The (11-20) surface of LiPd in P-6m2 (6.9 Å film) was studied in DFT (PBEsol), where its γ_surf equals 1.3 J/m^2.

Within DFT (PBE), the (10-11) facet of intermetallic CoAl4 in R-3m, #166 (9.8 Å thin film) is found to have a γ_surf of 1.1 J/m^2.

The (11-20) facet of B8 aluminium arsenide (5.6 Å thin film) was studied in DFT (PBE) (remark: doubtful: it includes the strain energy of another functional's geometry), where its γ_surf equals 0.7 J/m^2.

The (001) surface of Mg2ZnSi2 in P2/c (6.7 Å film) was studied in PET-OMAD-S (machine-learned potential), where its γ_surf equals 0.8 J/m^2.

The (100) facet of rutile iridium dioxide (9.0 Å thin film) was studied in DFT (PBEsol), where its γ_surf equals 2.3 J/m^2.

Within EAM (force field), the (11-20) surface of hcp Fe in P63/mmc (6.1 Å film) is found to have a γ_surf of 1.7 J/m^2. As measured, Fe (α (bcc), Im-3m) has a mean surface energy of 2.2 J/m².

The (0001) facet of intermetallic Fe3Ni2 in R-3m, #166 (8.1 Å thin film) was studied in EAM (force field), where its γ_surf equals 2.0 J/m^2.

The (110) surface of zinc-blende GaN in F-43m (7.9 Å film) was studied in SevenNet-0 (machine-learned potential), where its γ_surf equals 1.6 J/m^2.

The (11-20) surface of LiCaGaAs2 in P3m1 (4.2 Å film) was studied in DFT (PBEsol), where its γ_surf equals 0.6 J/m^2.

Within DFT-LDA, the (001) facet of tungsten molybdenum silicide (W2MoSi6) in Immm, #71 (19.4 Å thin film) (remark: doubtful: it includes the strain energy of another functional's geometry) is found to have a γ_surf of 3.1 J/m^2.

Within DFT-LDA, the (11-20) surface of Ti2CS in P63/mmc (7.9 Å film) (remark: doubtful: it includes the strain energy of another functional's geometry) is found to have a γ_surf of 2.8 J/m^2.

Within PET-MAD-S 1.6 (machine-learned potential), the (010) surface of Ga in Cmce (3.9 Å film) is found to have a γ_surf of 0.7 J/m^2. When Ga (Cmce) is measured, the mean surface energy is 0.767 J/m² (283 to 293 K).